- HfCu4Zn in No. 216: GGA-PBEsol E_f -0.17 eV per atom
- TiAl2Si2 in No. 164: LAK E_f -0.04 eV per atom
- Sc3Se in No. 63: GGA-PBEsol E_f -0.86 eV per atom
- NiPd2Pt3Sb6 in No. 148: GGA-PBEsol E_f -0.41 eV per atom